formula, symmetry, case, theory, magnetic moment per atom [μ_B/atom]
Ba2F2FeO2, "I4/mmm, No. 139", -, N12, 0.48
Cu4Ge2Mn3, -, "(10-10)-cut slab, ca. 12 Å thick, in the ordered crystal's own setting", DFT-r2SCAN, 1.24